First-principles data

## ordered Cd0.5Hg0.5As2 in F222, orthorhombic, 1 + 1 superlattice
r²SCAN results
mass density: 6.590 g/cm³
average nearest-neighbor distance: 2.536 Å
unit cell dimension a: 4.747 Å
cell parameter along the b axis: 11.39 Å
lattice parameter c: 11.43 Å
avg. distance from Cd to its 4 NNs: 2.736 Å

## CdZnSSe in R3m
GGA-PBE results
mass density: 4.832 g/cm³
average nearest-neighbor distance: 2.440 Å
unit cell dimension a: 4.123 Å
lattice parameter c: 20.23 Å
avg. distance from Zn to its 4 NNs: 2.471 Å

## BiGaSb2Se6 in P1, triclinic, 2 + 2 superlattice
GGA-PBE results
mass density: 5.294 g/cm³
average nearest-neighbor distance: 2.578 Å
unit cell dimension a: 6.645 Å
cell parameter along the b axis: 7.016 Å
lattice parameter c: 14.46 Å
avg. distance from Bi to its 3 NNs: 2.776 Å

## ordered ThNBr0.5Cl0.5 in P21/m, monoclinic, 2 + 2 superlattice
r²SCAN results
mass density: 8.173 g/cm³
average nearest-neighbor distance: 2.643 Å
unit cell dimension a: 7.361 Å
cell parameter along the b axis: 4.093 Å
lattice parameter c: 8.193 Å
angle β between the conventional lattice vectors a and c: 90.29 deg

## AsB4PSb2 in R3m, rhombohedral, 2 + 2 superlattice
GGA-PBEsol results
mass density: 5.366 g/cm³
average nearest-neighbor distance: 2.072 Å
unit cell dimension a: 3.499 Å
lattice parameter c: 68.76 Å
avg. distance from As to its 4 NNs: 2.108 Å
avg. distance from P to its 4 NNs: 2.062 Å

## paraelectric lithium tantalate
GGA-PBEsol results
mass density: 7.389 g/cm³
average nearest-neighbor distance: 1.968 Å
unit cell dimension a: 5.184 Å
lattice parameter c: 13.67 Å
avg. distance from Li to its 3 NNs: 1.965 Å
lab value: a = 5.22, c = 13.763 Å (trigonal); LiTaO3 (R3c): density = 7450 kg/m³ (single crystal, trigonal 3m)

## AlCu2O4Sc in P-6m2, hexagonal, 2 + 2 superlattice
GGA-PBEsol results
mass density: 4.856 g/cm³
average nearest-neighbor distance: 1.878 Å
unit cell dimension a: 3.024 Å
lattice parameter c: 22.71 Å
avg. distance from Sc to its 6 NNs: 2.059 Å
avg. distance from Al to its 6 NNs: 1.972 Å

## ordered Cs0.5Rb0.5CaYTe3 in Amm2, orthorhombic, 1 + 1 superlattice
GGA-PBE results
mass density: 4.162 g/cm³
average nearest-neighbor distance: 3.143 Å
unit cell dimension a: 12.23 Å
cell parameter along the b axis: 4.743 Å
lattice parameter c: 17.08 Å
avg. distance from Cs to its 13 NNs: 4.312 Å

## Zn4SeSTe2 in P3m1, 2 + 2 superlattice
GGA-PBE results
mass density: 5.113 g/cm³
average nearest-neighbor distance: 2.486 Å
unit cell dimension a: 4.154 Å
lattice parameter c: 27.28 Å
avg. distance from Se to its 4 NNs: 2.511 Å
avg. distance from S to its 4 NNs: 2.453 Å

## ordered PbCdSeTe0.5S0.5 in Pc, monoclinic, 2 + 2 superlattice
r²SCAN results
mass density: 7.262 g/cm³
average nearest-neighbor distance: 2.802 Å
unit cell dimension a: 7.450 Å
cell parameter along the b axis: 8.429 Å
lattice parameter c: 7.440 Å
angle β between the conventional lattice vectors a and c: 110.5 deg

## ordered PbSe0.5S0.5 in P4/mmm, tetragonal, 1 + 1 superlattice
GGA-PBE results
mass density: 7.622 g/cm³
average nearest-neighbor distance: 3.057 Å
unit cell dimension a: 4.327 Å
lattice parameter c: 6.114 Å
avg. distance from S to its 6 NNs: 3.059 Å
avg. distance from Se to its 6 NNs: 3.059 Å

## Hf2TiSnC2O2 in Pm, 2 + 2 superlattice
r²SCAN results
mass density: 8.970 g/cm³
average nearest-neighbor distance: 2.139 Å
unit cell dimension a: 6.521 Å
cell parameter along the b axis: 3.203 Å
lattice parameter c: 10.29 Å
angle β between the conventional lattice vectors a and c: 92.89 deg

## ordered Sc0.5Al0.5BN2 in P3m1, trigonal, 3 + 3 superlattice
GGA-PBEsol results
mass density: 3.454 g/cm³
average nearest-neighbor distance: 1.667 Å
unit cell dimension a: 2.921 Å
lattice parameter c: 29.19 Å
avg. distance from Al to its 4 NNs: 1.839 Å
avg. distance from Sc to its 4 NNs: 1.998 Å

## ordered LiAlPI0.5Br0.5 in P3m1, trigonal, 1 + 1 superlattice
GGA-PBEsol results
mass density: 2.788 g/cm³
average nearest-neighbor distance: 2.397 Å
unit cell dimension a: 4.225 Å
lattice parameter c: 12.97 Å
avg. distance from I to its 4 NNs: 2.945 Å
avg. distance from Br to its 4 NNs: 2.795 Å

## As4Mo2TaW in Pmm2, orthorhombic
r²SCAN results
mass density: 10.78 g/cm³
average nearest-neighbor distance: 2.560 Å
unit cell dimension a: 3.357 Å
cell parameter along the b axis: 6.735 Å
lattice parameter c: 5.833 Å
avg. distance from As to its 6 NNs: 2.570 Å

## CHfNZr in P3m1, trigonal, 2 + 2 superlattice
GGA-PBEsol results
mass density: 10.17 g/cm³
average nearest-neighbor distance: 2.264 Å
unit cell dimension a: 3.192 Å
lattice parameter c: 10.94 Å
avg. distance from Zr to its 6 NNs: 2.314 Å
avg. distance from Hf to its 6 NNs: 2.277 Å

## Nb6AlGa in P-4m2, 2 + 2 superlattice
GGA-PBEsol results
mass density: 8.061 g/cm³
average nearest-neighbor distance: 2.624 Å
unit cell dimension a: 5.133 Å
lattice parameter c: 10.23 Å
avg. distance from Ga to its 12 NNs: 2.867 Å
avg. distance from Al to its 12 NNs: 2.865 Å

## ordered ThPSe0.5S0.5 in P4mm, tetragonal, 1 + 1 superlattice
r²SCAN results
mass density: 7.812 g/cm³
average nearest-neighbor distance: 2.930 Å
unit cell dimension a: 4.030 Å
lattice parameter c: 8.340 Å
avg. distance from S to its 5 NNs: 3.018 Å
avg. distance from Se to its 5 NNs: 3.021 Å

## AsCoMn in F-43m, cubic
GGA-PBE results
mass density: 7.370 g/cm³
average nearest-neighbor distance: 2.399 Å
unit cell dimension a: 5.541 Å
avg. distance from As to its 4 NNs: 2.399 Å

## Ge4LaY in P6/mmm, hexagonal, 2 + 2 superlattice
r²SCAN results
mass density: 6.265 g/cm³
average nearest-neighbor distance: 2.780 Å
unit cell dimension a: 4.395 Å
lattice parameter c: 16.42 Å
avg. distance from La to its 12 NNs: 3.326 Å
avg. distance from Y to its 12 NNs: 3.203 Å

## ordered Ga1.5Al0.5NSb in Cm, monoclinic
GGA-PBEsol results
mass density: 5.728 g/cm³
average nearest-neighbor distance: 2.112 Å
unit cell dimension a: 14.71 Å
cell parameter along the b axis: 3.110 Å
lattice parameter c: 7.039 Å
angle β between the conventional lattice vectors a and c: 114.0 deg

## ordered In0.5Ga0.25Al0.25P in Pmm2, orthorhombic
GGA-PBE results
mass density: 3.980 g/cm³
average nearest-neighbor distance: 2.444 Å
unit cell dimension a: 4.044 Å
cell parameter along the b axis: 8.088 Å
lattice parameter c: 5.744 Å
avg. distance from P to its 4 NNs: 2.482 Å

## PdSi2Zr in Pmn21, orthorhombic
GGA-PBEsol results
mass density: 6.840 g/cm³
average nearest-neighbor distance: 2.561 Å
unit cell dimension a: 4.002 Å
cell parameter along the b axis: 5.843 Å
lattice parameter c: 5.270 Å
avg. distance from Pd to its 7 NNs: 2.563 Å

## DyLuPt2Bi2 in P-4m2, 1 + 1 superlattice
GGA-PBE results
mass density: 12.51 g/cm³
average nearest-neighbor distance: 2.900 Å
unit cell dimension a: 4.755 Å
lattice parameter c: 6.728 Å
avg. distance from Lu to its 4 NNs: 2.875 Å
avg. distance from Dy to its 4 NNs: 2.951 Å